DFT results

cubic Y2O3 (space group Ia-3), F on O's site next to N on O's site, charge +1, spin 1/2, about C1 symmetry, nucleus: O with 4 Y at 2.21 to 2.34 Å, 4.64 Å from the atom with the most spin; PBEsol on HSE06 geometries; isotropic ¹⁷O hyperfine coupling a: -5.57 MHz; axial ¹⁷O hyperfine coupling b (A∥ = a + 2b): -4.13 MHz; quadrupole coupling eQVzz/h of ¹⁷O: -0.60 MHz; net spin on the atom (in its Voronoi cell): 0.026 electrons
Ni2Al3 (space group P-3m1), He_i migration, along the fastest diffusion direction, in the (001) plane; PBEsol + harmonic transition-state theory on rescaled r2SCAN geometries and vibrations (remark: not checked against measurements); log10 of the diffusivity in m²/s (100 °C): -37.1; log10 of the diffusivity in m²/s (400 °C): -22.8; log10 of the diffusivity in m²/s (800 °C): -16.2; activation energy of diffusion (Arrhenius slope at 400 °C): 2.38 eV; log10 of the diffusion prefactor D0 in m²/s (400 °C): -5.0
Pd2Al3 (space group P-3m1), Ni2Al3-type (D5₁₃), relaxed shear on (10-11) along [-12-10]; r2SCAN (remark: the indices depend on the axes' setting, which may be turned 180° about c from the usual one); strain normal to the plane (at 21% shear strain): 0.1 %
a-In–Ga–Zn–O with cation ratio In:Ga:Zn = 1:3:2, O atom (bonded to 2 In and 2 Ga at 1.89 to 2.32 Å), defect-free quenched configuration #6; HSE06 on r2SCAN geometries (remark: such values missed their lab check; a learned potential made the glass); quadrupole coupling C_Q of ¹⁷O: -3.04 MHz
anatase TiO2 with 1 In for Ti and 1 P for Ti in 16 formula units, lowest arrangement found, stress-free; PBEsol (remark: the same calculation in r2SCAN+rVV10 missed its lab check; these methods wrongly put other TiO2 phases below rutile); energy relative to the rutile phase: -60.1 meV per formula unit
amorphous Ga-Zn-O with Ga:Zn = 1:1, O atom (bonded to 2 Ga and 1 Zn; 2.75 Å from the defect) at interstitial H (charge +1; as a hydroxyl; nearest metals Zn at 2.2 Å, Ga at 2.3 Å, Zn at 2.4 Å, Zn at 2.6 Å and Ga at 2.6 Å); r2SCAN (remark: such values missed their lab check; a learned potential made the glass); quadrupole coupling C_Q of ¹⁷O: 5.05 MHz; field-gradient asymmetry η: 0.66
clean, distorted cubic TaN(100) surface, Ru atom (bonded to 4 O, and to N of the surface) of intact adsorbed RuO4, surface concentration Γ = 0.65 nm⁻²; RPBE ΔSCF on r2SCAN+rVV10 geometries (remark: its lab check passed, but had no case like this; the thin slab distorts; the surface is metastable, as it has a lower form; partly dissociated, with a bond stretched by over 18%; may be in another magnetic state; the slab is probably too thin, so it may be 0.4 eV off; its calibration, in a metal, may not carry over; a bond of the surface opens; less sure for a transition metal in a compound); core-level Ru 3d5/2 binding energy (from the Fermi level, calibrated to one measured line): 279.62 eV
decomposition of adsorbed Ir(CH2CHCH2)(CO)3 to adsorbed Ir(CH2CHCH2)(CO)2 and adsorbed CO on Ir(211) with 7.7 preadsorbed O atoms per nm², surface cell area 1.82 nm²; harmonic transition-state theory on rev-vdW-DF2 (remark: this method missed its lab check on clean surfaces' barriers; may be too fast, as any rise to the separated fragments isn't counted); log10 of the reaction probability per collision from the gas (300 °C, if the layer doesn't block it): 0.0
RuSi (space group Pm-3m), Na_i migration; RPBE on r2SCAN geometries (remark: not checked against measurements); migration barrier (in all three dimensions): 2.96 eV; solution energy at the highest saddle (against bulk Na): 10.16 eV
magnesium- and molybdenum-codoped wurtzite GaN, with 6.25% and 2.08% of cation sites occupied, respectively, cell relaxed to zero stress, single Ga44Mg3MoN48 SQS, all units switched together via the layered hexagonal phase; r2SCAN+rVV10 (remark: not checked against measurements); switching barrier: 411.8 meV per formula unit; energy of the reversed state relative to the start, with the dopants left in place: -3.2 meV per formula unit; spontaneous polarization (half the charge switched along c): 132.5 μC/cm²
one Co atom adsorbed on Ta(110) containing 25 at.% Co in the topmost layer; PBEsol (remark: functionals disagree on its spin; the added element's arrangement is assumed); distance to the nearest Ta atom (at the easiest hop's saddle): 2.28 Å; height above the clean surface's outermost atom (at the easiest hop's saddle): 1.75 Å; Bader charge (at the easiest hop's saddle): -0.50 e; magnitude of its Hirshfeld spin moment (at the easiest hop's saddle): 0.82 μB
monoclinic ZrO2 (space group P2_1/c), Ca substituting for Zr, charge -1, spin 1/2, about C1 symmetry, nucleus: Ca with 7 O at 2.21 to 2.42 Å, part of the defect, 2.28 Å from the atom with the most spin; r2SCAN on HSE06 geometries (remark: this charge is never the stable one); quadrupole coupling eQVzz/h of ⁴³Ca: -1.48 MHz; net spin on the atom (in its Voronoi cell): -0.004 electrons
N2H4 adsorbed on Rh(111) precovered with 1.3 hfac per nm², 1.57 nm² cell, hfac: hexafluoroacetylacetonate; r2SCAN+rVV10//rev-vdW-DF2 (remark: the same calculation in rev-vdW-DF2 missed its lab check on clean surfaces; the slab's lower magnetic state isn't used; the clean surface's cell may differ in width); change in adsorption energy from the clean surface (positive if weaker): -0.61 eV
amorphous GeS2, reaction S-S + HBr → S-Br + H-S of one molecule with one S-S bond, at one 2.06 Å bond picked as typical, with the attacked S bonded to 2 S, and the leaving S to 1 S and 1 Ge at an angle of 96° to the bond; r2SCAN on r2SCAN+rVV10 geometries (remark: barely checked against measurements; a learned potential made the glass; probably about 0.2 eV too low, to judge by coupled cluster on molecules); transition-state energy (relative to the free gas and the empty glass): 1.70 eV; activation barrier (from the molecule's lowest state beside the bond): 1.49 eV
rhombohedral perovskite LaAlO3, F–H defect pair (F_O–H_i), charge 0, atom: Al with 1 H at 1.80 Å, 5 O at 1.85 to 1.97 Å and 1 F at 2.41 Å, 1.8 Å from the defect; r2SCAN ΔSCF (remark: such values missed their lab check, which had only other elements); core-level Al 2p binding-energy shift (relative to the perfect crystal): 0.02 eV; initial-state part of the Al 2p shift (relative to the perfect crystal): 0.15 eV; final-state (screening) part of the Al 2p shift (relative to the perfect crystal): -0.13 eV
OsOF5 as a crystalline solid, molecular crystal (Pna21, 4 f.u. per primitive cell); PBE0-D4//rev-vdW-DF2 (remark: the same calculation in rev-vdW-DF2 missed its lab check on differences between like compounds); static sublimation energy (no vibrations): 48.6 kJ/mol; sublimation enthalpy at 298 K: 43.6 kJ/mol; D4 dispersion part of the static sublimation energy: 48.2 kJ/mol